Compound & Space group & Functional & Calculated VBM–CBM gap [eV] \\
\hline
tetragonal CsLiS2Zn & I-4m2, #119 & DFT-LDA & 2.49 \\